At the harmonic transition-state theory on rev-vdW-DF2 level, the reaction CH2CH2OH* → CHCH2OH* + H* on Ir(111) (remark: this method missed its lab check on barriers) shows a log₁₀ of the forward rate constant kf (s⁻¹) at 200 °C of 9.4, a log₁₀ of the forward rate constant kf (s⁻¹) at 300 °C of 10.0, a log₁₀ of the forward rate constant kf (s⁻¹) at 400 °C of 10.5 and a log10(k_rev/s⁻¹) at 300 °C, per site at unit coverages of 7.7. According to DFT-PBEsol, the band of the scissor of NH2 bonded to Hf and Si (one mode per cell) at the reacting site after the step N-H* + Hf(NMe2)4 → N-Hf(NMe2)3* + HNMe2 on β-Si3N4(0001) with 6.0 NH2 and 6.0 NH per nm² (1.5 nm² cell) (remark: such values missed their lab check in r2SCAN+rVV10; the product may have lower forms) has a wave number (harmonic) of 1507 cm-1. At the r²SCAN+rVV10 level, Zn adatom on free-standing 1L 1H-WSe2 with one V_W point defect (where it lands from above, in a periodic sheet of 80 atoms) shows a highest occupied molecular orbital (HOMO) energy with respect to the vacuum on the atom's side of the sheet of -5.14 eV and a bottom empty electronic level, measured from the vacuum level on the side where the atom sits of -4.85 eV. According to optB88-vdW//r²SCAN+rVV10, the reaction C2F3O2* → C2F3O* + O* at a full inhibitor layer of CF3COOH (bound by CF3COOH → C2O2F3* + ½ H2; 6.1 per nm²) on bare Cu(111) (1.48 nm² cell) (remark: r2SCAN+rVV10 missed its lab check on layers' densities and losses; other bonds change too; the products may lie far above their lowest places) has a reaction energy to the adsorbed products of 1.96 eV. According to hybrid DFT (HSE06), an O vacancy with added 2 H near the interface of amorphous SiO2 on amorphous InGaZnO4 (1.6 Å into the amorphous SiO2 from interface 1) (remark: one site in one model; this method missed its lab check) has an isotropic 17O hyperfine splitting constant of the atom bearing the most spin density, in the +1 charge state of -33.5 MHz. According to LAK on r²SCAN geometries, a Zn atom (bonded to 4 O; 3.59 Å from the defect) at an O vacancy holding one H (charge -1; as H on metal; the missing O was bonded to 1 In, 1 Ga and 2 Zn; nearest metals Ga at 1.5 Å, Zn at 1.9 Å, Zn at 2.6 Å, In at 2.7 Å and Ga at 3.6 Å) in amorphous In-Ga-Zn oxide (In:Ga:Zn = 1:3:2) (remark: such values missed their lab check; a learned potential made the glass; it may ionize in a larger cell; metals trap two of the electrons, and in HSE06 such forms are almost never as stable as charge +1) has a ⁶⁷Zn quadrupole coupling constant (C_Q) of 23.2 MHz. According to ωB97M-V//ωB97X-D3(BJ), the gas-phase dissociative ionization e⁻ + ZnPh → Zn⁺ + Ph + 2 e⁻ (remark: not checked against measurements) has an Eth (thermochemical, 0 K) of 10.46 eV. At the PBE0-D3(BJ)//ωB97X-D3(BJ) level, the gas-phase protolysis Ni(tmeda)Cl2 + HCOOH → Ni(tmeda)(HCOO)Cl + HCl (tmeda: tetramethylethylenediamine) (remark: the same calculation in ωB97M-V missed its lab check on activation energies; the saddle lies below the separated products) shows an enthalpic barrier at 298 K from infinitely separated reactants along the triplet reaction path of 8.3 kJ mol⁻¹.